## low-density non-crystalline SiO2, one triplet O2 molecule, at one cell's bottleneck, in a ring of 8 Si and 8 O atoms, centred 2.37 Å from the nearest atom of the undisturbed glass, closest contact O to O 2.59 Å, at the transition state
r2SCAN+rVV10 results
remark: the glass is a bond-switching model; the search can miss sites where the gas takes an electron or reacts
net charge of the molecule from Bader analysis: -0.03 e
retained fraction of the free molecule's spin moment, m/m_free: 0.99
bond length r of the molecule: 1.226 Å
largest shift in position of a host atom: 0.34 Å
ΔE_strain of the amorphous host: 0.17 eV